We ran DFT-PBEsol on I substituting for Po in Ba2CdPoO6 (Fm-3m) (1 in 4) (remark: doubtful) and found that its substitutional energy is -0.2 eV.
When a Tl-for-Ge substitution (site 1 of 3) in orthorhombic BaGe2 (1 in 32) is calculated with DFT-PBEsol, the substitutional energy is 0.9 eV.
We ran DFT-PBEsol on a Fe-for-Rh substitution in TaRhCu4 (No. 216) (1 in 4) and found that its substitutional energy is 1.5 eV.
We ran DFT-PBEsol on an In-for-Sb substitution in filled skutterudite SrRu4Sb12 (1 in 24) and found that its substitutional energy is 1.0 eV.
When a Se-for-O substitution in zircon-type ZrSiO4 (1 in 32) is calculated with MACE-MPA-0 (machine-learned potential), the substitutional energy is 6.2 eV.
We ran DFT-HSE06 on a Ta-for-Hf substitution in HfZr4N4 (No. 87) (1 in 4) (remark: doubtful: it includes the strain energy of another functional's geometry) and found that its substitutional energy is 0.6 eV.
We ran DFT-HSE06 on a Pd-for-Ni substitution in Zr2NiGe2 (No. 12) (1 in 6) and found that its substitutional energy is -0.1 eV.
When a Cl-for-S substitution (site 3 of 4) in PbSn3S4 (No. 6) (1 in 16) is calculated with DFT (LDA), the substitutional energy is -0.2 eV.